Simulation summary

GeBiSbTe4, nanosheet by HSE06@PBE => calculated band gap 0.8 eV
B2 VMn by PBE => density of states within about 0.2 eV of the Fermi level 0.376 states/eV per atom, mean Fermi velocity 4.766 10⁵ m/s
orthorhombic CuMnAs (Pmm2) by PBEsol => net moment 0.9 μB/atom
tetragonal ScTaO<sub>4</sub> (P-4m2) by MACE-MPA-0 (machine-learned potential) (remark: without LO-TO splitting) => top optical phonon 647 cm-1
rhombohedral MgSO (R3m), +1.6% isotropic strain within the (0001) plane by r2SCAN+rVV10 => energy relative to the unstrained cell 2.915 meV/atom, mean in-plane stress, positive in tension 2.306 GPa
hexagonal HfZrNi<sub>6</sub> (P-6m2), under uniaxial strain of +3% in the [11-20] direction by PET-OMat-S (machine-learned potential) => energy relative to the unstrained cell 6.565 meV/atom, uniaxial stress, positive in tension 5.103 GPa
rhombohedral Rb<sub>6</sub>OBr<sub>4</sub> (R-3c) by AM05 (remark: doubtful: it includes the strain energy of another functional's geometry) => energy of formation -1.8 eV/atom
trigonal Zn<sub>2</sub>SeTe (P3m1) by Stillinger-Weber (force field) => elastic constant C44 28.31 GPa, Poisson's ratio (Hill average) 0.316, longitudinal speed of sound in a polycrystal 4.724 km/s, transverse speed of sound in a polycrystal 2.449 km/s, elastic Debye temperature 276.8 K
orthorhombic Li<sub>2</sub>TaNbO<sub>6</sub> (Amm2), at 5 gigapascals by PBEsol (remark: without LO-TO splitting) => top optical phonon 912 cm-1
Mg4VN4 (P-43m), no spin by PBEsol => lattice constant a 4.770 Å, density 3.123 g/cm³, mean distance to the nearest neighbour 2.034 Å
orthorhombic TaNbO<sub>5</sub> (Pmc2<sub>1</sub>), under uniaxial strain of +1.5% in the [010] direction by PBE => mean electron mass 0.76 m_e
B1 RbCl, at 0.5 gigapascals by r²SCAN => lattice constant a 6.551 Å, density 2.857 g/cm³, mean distance to the nearest neighbour 3.275 Å, shortest distance from Cl to its first shell of neighbours 3.275 Å, longest distance from Cl to its first shell of neighbours 3.275 Å, change in volume -2.714 %; vs lab value: RbCl (cubic, Fm-3m) at ambient pressure: density 2.797 g/cm³ (single crystal, 300 K); RbCl (rock-salt, Fm-3m) at ambient pressure: a = 6.58 Å (298 K)